Computed values

A Cl atom (bonded to Al; accepting an H bond from O; one of 3 alike) of intact adsorbed AlCl3 on hydroxylated anatase TiO2(001), with 4.7 terminal OH per nm² (coverage 0.78 per nm²) was studied in r2SCAN+rVV10 (remark: the real surface's full reconstruction is left out), where its bond length d(Cl-Al) equals 2.13 angstrom, its hydrogen-bond distance to the H of the donor O–H group equals 2.27 angstrom and its height h above the top non-H atom of the adsorbate-free slab equals 2.0 angstrom.
Within r2SCAN+rVV10, a Cl atom (in CH3AlCl; bonded to Al, and to La of the surface; accepting 2 H bonds from O) of the adsorbed product of the step O-H* + AlMe2Cl → O-AlMeCl* + CH4 on (0001)-oriented hexagonal La₂O₃ with a hydroxylated surface carrying 10.0 OH sites per nm² (0.83 nm⁻² coverage) (remark: one of several forms of this termination; the surface is metastable, as it has a lower form; the product may have lower forms) is found to have a bond length d(Cl-Al) of 2.21 angstrom, a length of the Cl-La bond to the substrate of 3.47 angstrom, a minimum H-to-acceptor distance in H-bonds accepted from oxygen donors of 2.32 angstrom and a height h above the top non-H atom of the adsorbate-free slab of 1.7 angstrom.